DFT results

## α-aluminum oxide, Pd_Al center, charge -1, spin 1, about C3 symmetry, nucleus: Pd with 6 O at 2.07 to 2.18 Å, part of the defect and with the most spin
HSE06 hybrid DFT results
remark: transition-metal guests' couplings missed their lab check; the orbital term is left out, and may be large
axial term (A∥ − a)/2 of the hyperfine interaction with the palladium-105 nucleus: 2.39 MHz